With r²SCAN, we obtain for BaSrHf2O6 (P4/mmm) (+2% strain applied along the [110] axis) a me* of 0.49 mₑ. Calculations on KMgNiO6I (P312) (+2.4% biaxial strain in the (0001) plane) with r²SCAN yield a me* of 0.68 mₑ. With r2SCAN+D3(BJ), we obtain for In2TeSe (R3m) a me* of 0.10 mₑ. With AM05, we obtain for ordered Na0.5Li2.5As (P3m1) a me* of 0.33 mₑ.